* Zr₄Fe₇Si (space group P3̄m1): r2SCAN elastic shear modulus 90 GPa, tensile modulus 223 GPa
* TaIr (space group P4/mmm): r2SCAN elastic shear modulus 116 GPa, tensile modulus 309 GPa
* Ca₄Bi₉CdSbO₃₀ (space group P312): r²SCAN+rVV10 elastic shear modulus 45 GPa, tensile modulus 118 GPa
* Sr6Mn2Fe2O13 (space group Cmmm): r²SCAN+U elastic shear modulus 79 GPa, tensile modulus 199 GPa
* ordered Ga₀.₅Al₀.₅Te (space group P1̄): r²SCAN+rVV10 elastic shear modulus 14 GPa, tensile modulus 34 GPa
* Li4GeSe4 (space group Pnma): r²SCAN+rVV10 elastic shear modulus 14 GPa, tensile modulus 36 GPa
* Nb12InSi4C6Bi (space group P-6): r2SCAN elastic shear modulus 92 GPa, tensile modulus 238 GPa
* CsZr₂BTe₂ (space group P3̄m1): r²SCAN+rVV10 elastic shear modulus 35 GPa, tensile modulus 90 GPa
* VP₂O₇ (space group Fdd2): r2SCAN elastic shear modulus 40 GPa, tensile modulus 95 GPa
* CaPt₄P₆ (space group R3̄): r2SCAN elastic shear modulus 82 GPa, tensile modulus 211 GPa
* MgAs₂ (space group I4₁22): r2SCAN elastic shear modulus 20 GPa, tensile modulus 53 GPa
* ZrFeSi (space group Pnma): r2SCAN elastic shear modulus 97 GPa, tensile modulus 240 GPa
* CuIn₁₁W₁₂O₄₈ (space group C2/m): r²SCAN+U elastic shear modulus 87 GPa, tensile modulus 230 GPa
* TiV₂Tc₂Co (space group P3̄m1): r2SCAN elastic shear modulus 110 GPa, tensile modulus 284 GPa
* CsC₆ (space group P6₃/mmc): r2SCAN elastic shear modulus 72 GPa, tensile modulus 179 GPa
* MnCr₂O₈ (space group P3̄): r²SCAN+U+rVV10 elastic shear modulus 28 GPa, tensile modulus 65 GPa